{"compound": "low-cristobalite SiO2(101) (single-silanol coverage: 4.9 nm⁻²)", "system": "band of the antisymmetric N-C stretch of CH3 bonded to N (2 modes per cell) at the reacting site after the step Hf-O-H* + Hf(NMe2)4 → Hf-O-Hf(NMe2)3* + HNMe2 (earlier: HfCl4 binds at O-H and loses Cl as HCl, then H2O replaces the grafted group's Cl with OH, releasing HCl (three times)), cell covering 1.6 square nanometres", "method": "r2SCAN+rVV10", "remark": "such values missed their lab check in r2SCAN+rVV10; the product may have lower forms", "harmonic wavenumber (intensity-weighted mean) [cm-1]": 1177}
{"compound": "adsorbate-free Mo(110)", "system": "band of the antisymmetric C-H stretch of CH3 bonded to O (2 modes per cell) at the reacting site before the step OMe* → O* + CH3* (earlier: OMe is adsorbed alone), cell covering 1.1 square nanometres", "method": "r2SCAN+rVV10", "remark": "such values missed their lab check in r2SCAN+rVV10", "harmonic wavenumber (intensity-weighted mean) [cm-1]": 3096, "anharmonic wavenumber (Morse estimate) [cm-1]": 2965, "harmonic wavenumber with D in place of H [cm-1]": 2298}